First-principles data

Crystal; Symmetry; Functional; Remark; Result
B2O6Sr3; R-3c; r²SCAN; -; "r2SCAN phonon thermal conductivity in the a direction at room temperature from Boltzmann transport theory 1.41 W/mK; b-axis κl at room temperature obtained by solving the BTE with the r²SCAN functional 1.41 W/mK; r2SCAN BTE lattice thermal conductivity along c at room temperature 1.25 W/mK; thermal-conductivity-weighted median phonon mean free path at room temperature from r2SCAN BTE calculations 2.0 nm; directionally averaged lattice thermal conductivity κl at room temperature for a monoisotopic composition (Peierls–Boltzmann equation, r2SCAN) 1.46 W/mK; relative weight of four-phonon processes in the scattering of heat-conducting phonons at room temperature (r2SCAN Boltzmann transport) 24.9 %"
SSe3Zn4; R3m; r2SCAN+rVV10; -; "r2SCAN phonon thermal conductivity in the a direction at room temperature from Boltzmann transport theory 16.67 W/mK; b-axis κl at room temperature obtained by solving the BTE with the r²SCAN functional 16.67 W/mK; r2SCAN BTE lattice thermal conductivity along c at room temperature 14.90 W/mK; thermal-conductivity-weighted median phonon mean free path at room temperature from r2SCAN BTE calculations 237.8 nm; directionally averaged lattice thermal conductivity κl at room temperature for a monoisotopic composition (Peierls–Boltzmann equation, r2SCAN) 16.75 W/mK; relative weight of four-phonon processes in the scattering of heat-conducting phonons at room temperature (r2SCAN Boltzmann transport) 17.0 %"
AgNa2Sb; Cmcm; r²SCAN; -; "r2SCAN phonon thermal conductivity in the a direction at room temperature from Boltzmann transport theory 1.01 W/mK; b-axis κl at room temperature obtained by solving the BTE with the r²SCAN functional 1.09 W/mK; r2SCAN BTE lattice thermal conductivity along c at room temperature 1.64 W/mK; thermal-conductivity-weighted median phonon mean free path at room temperature from r2SCAN BTE calculations 18.0 nm; directionally averaged lattice thermal conductivity κl at room temperature for a monoisotopic composition (Peierls–Boltzmann equation, r2SCAN) 1.25 W/mK; relative weight of four-phonon processes in the scattering of heat-conducting phonons at room temperature (r2SCAN Boltzmann transport) 13.4 %"
O12TeY6; R-3; r²SCAN; -; "r2SCAN phonon thermal conductivity in the a direction at room temperature from Boltzmann transport theory 5.90 W/mK; b-axis κl at room temperature obtained by solving the BTE with the r²SCAN functional 5.90 W/mK; r2SCAN BTE lattice thermal conductivity along c at room temperature 7.70 W/mK; thermal-conductivity-weighted median phonon mean free path at room temperature from r2SCAN BTE calculations 49.2 nm; directionally averaged lattice thermal conductivity κl at room temperature for a monoisotopic composition (Peierls–Boltzmann equation, r2SCAN) 6.51 W/mK; relative weight of four-phonon processes in the scattering of heat-conducting phonons at room temperature (r2SCAN Boltzmann transport) 6.0 %"
CuF6Pt; P-1; r²SCAN; without scattering by spins; "r2SCAN phonon thermal conductivity in the a direction at room temperature from Boltzmann transport theory 3.14 W/mK; b-axis κl at room temperature obtained by solving the BTE with the r²SCAN functional 2.97 W/mK; r2SCAN BTE lattice thermal conductivity along c at room temperature 3.23 W/mK; directionally averaged lattice thermal conductivity κl at room temperature for a monoisotopic composition (Peierls–Boltzmann equation, r2SCAN) 3.14 W/mK; lattice contribution to the thermal conductivity at room temperature, maximized over direction (Boltzmann equation, r2SCAN functional) 3.44 W/mK"
BaIn2S2Te2; Cccm; r²SCAN; -; "r2SCAN phonon thermal conductivity in the a direction at room temperature from Boltzmann transport theory 1.84 W/mK; b-axis κl at room temperature obtained by solving the BTE with the r²SCAN functional 0.84 W/mK; r2SCAN BTE lattice thermal conductivity along c at room temperature 0.73 W/mK; thermal-conductivity-weighted median phonon mean free path at room temperature from r2SCAN BTE calculations 14.9 nm; directionally averaged lattice thermal conductivity κl at room temperature for a monoisotopic composition (Peierls–Boltzmann equation, r2SCAN) 1.14 W/mK; relative weight of four-phonon processes in the scattering of heat-conducting phonons at room temperature (r2SCAN Boltzmann transport) 13.3 %"
BaTe2Tl2; R-3m; r2SCAN+rVV10; -; "r2SCAN phonon thermal conductivity in the a direction at room temperature from Boltzmann transport theory 1.21 W/mK; b-axis κl at room temperature obtained by solving the BTE with the r²SCAN functional 1.21 W/mK; r2SCAN BTE lattice thermal conductivity along c at room temperature 1.04 W/mK; thermal-conductivity-weighted median phonon mean free path at room temperature from r2SCAN BTE calculations 9.0 nm; directionally averaged lattice thermal conductivity κl at room temperature for a monoisotopic composition (Peierls–Boltzmann equation, r2SCAN) 1.16 W/mK; relative weight of four-phonon processes in the scattering of heat-conducting phonons at room temperature (r2SCAN Boltzmann transport) 13.0 %"
O7SbY3; Cmcm; r²SCAN; -; "r2SCAN phonon thermal conductivity in the a direction at room temperature from Boltzmann transport theory 1.98 W/mK; b-axis κl at room temperature obtained by solving the BTE with the r²SCAN functional 1.83 W/mK; r2SCAN BTE lattice thermal conductivity along c at room temperature 3.10 W/mK; thermal-conductivity-weighted median phonon mean free path at room temperature from r2SCAN BTE calculations 7.9 nm; directionally averaged lattice thermal conductivity κl at room temperature for a monoisotopic composition (Peierls–Boltzmann equation, r2SCAN) 2.31 W/mK; relative weight of four-phonon processes in the scattering of heat-conducting phonons at room temperature (r2SCAN Boltzmann transport) 21.5 %"
Cl2SSr2; R-3m; r2SCAN+rVV10; -; "r2SCAN phonon thermal conductivity in the a direction at room temperature from Boltzmann transport theory 4.71 W/mK; b-axis κl at room temperature obtained by solving the BTE with the r²SCAN functional 4.71 W/mK; r2SCAN BTE lattice thermal conductivity along c at room temperature 0.99 W/mK; thermal-conductivity-weighted median phonon mean free path at room temperature from r2SCAN BTE calculations 27.9 nm; directionally averaged lattice thermal conductivity κl at room temperature for a monoisotopic composition (Peierls–Boltzmann equation, r2SCAN) 3.50 W/mK; relative weight of four-phonon processes in the scattering of heat-conducting phonons at room temperature (r2SCAN Boltzmann transport) 9.5 %"
SrMg2Bi2; P-3m1; r²SCAN; -; "r2SCAN phonon thermal conductivity in the a direction at room temperature from Boltzmann transport theory 5.31 W/mK; b-axis κl at room temperature obtained by solving the BTE with the r²SCAN functional 5.31 W/mK; r2SCAN BTE lattice thermal conductivity along c at room temperature 4.97 W/mK; thermal-conductivity-weighted median phonon mean free path at room temperature from r2SCAN BTE calculations 39.1 nm; directionally averaged lattice thermal conductivity κl at room temperature for a monoisotopic composition (Peierls–Boltzmann equation, r2SCAN) 5.24 W/mK; relative weight of four-phonon processes in the scattering of heat-conducting phonons at room temperature (r2SCAN Boltzmann transport) 12.5 %"
zinc-blende BeS; F-43m; r²SCAN; -; "r2SCAN phonon thermal conductivity in the a direction at room temperature from Boltzmann transport theory 150.09 W/mK; b-axis κl at room temperature obtained by solving the BTE with the r²SCAN functional 150.09 W/mK; r2SCAN BTE lattice thermal conductivity along c at room temperature 150.09 W/mK; thermal-conductivity-weighted median phonon mean free path at room temperature from r2SCAN BTE calculations 154.1 nm; directionally averaged lattice thermal conductivity κl at room temperature for a monoisotopic composition (Peierls–Boltzmann equation, r2SCAN) 162.73 W/mK; relative weight of four-phonon processes in the scattering of heat-conducting phonons at room temperature (r2SCAN Boltzmann transport) 5.0 %"
AuLa5Te4; I4/m; r2SCAN+rVV10; "without scattering by electrons; metallic, and in good metals electrons carry most of the heat; the lattice part leaves out scattering by electrons, so may be too high"; "r2SCAN phonon thermal conductivity in the a direction at room temperature from Boltzmann transport theory 7.45 W/mK; b-axis κl at room temperature obtained by solving the BTE with the r²SCAN functional 7.45 W/mK; r2SCAN BTE lattice thermal conductivity along c at room temperature 14.76 W/mK; directionally averaged lattice thermal conductivity κl at room temperature for a monoisotopic composition (Peierls–Boltzmann equation, r2SCAN) 10.04 W/mK; lattice contribution to the thermal conductivity at room temperature, maximized over direction (Boltzmann equation, r2SCAN functional) 14.76 W/mK"